First-principles data

Calculations on Ti$_{3}$K$_{5}$F$_{14}$ (space group P4/mnc) with r2SCAN+U yield a ΔH$_{f}$ of -3.5 eV atom⁻¹.
With r2SCAN+rVV10, we obtain for CoSiTe$_{4}$ (space group P1) (spin polarisation off) a ΔH$_{f}$ of -0.1 eV atom⁻¹.
With r2SCAN+rVV10, we obtain for Sn$_{3}$AlInN$_{4}$ (space group Pm) a ΔH$_{f}$ of -0.3 eV atom⁻¹.
With r2SCAN+U, we obtain for MnNiO$_{2}$ (space group Pnnm) a ΔH$_{f}$ of -1.5 eV atom⁻¹.
With r2SCAN+rVV10, we obtain for Bi2TaO5 (space group P-1) a ΔH$_{f}$ of -2.1 eV atom⁻¹.
Calculations on Fe$_{3}$Mo$_{4}$Ti (space group R-3m) with DFT (PBEsol) yield a ΔH$_{f}$ of 0.0 eV atom⁻¹.
With r2SCAN+rVV10, we obtain for Al$_{2}$CoSe$_{4}$ (space group Pna2$_{1}$) a ΔH$_{f}$ of -0.8 eV atom⁻¹.
Calculations on Co$_{4}$Fe$_{8}$Ba$_{3}$K$_{3}$As$_{12}$ (space group Cmmm) with r2SCAN meta-GGA yield a ΔH$_{f}$ of -0.5 eV atom⁻¹.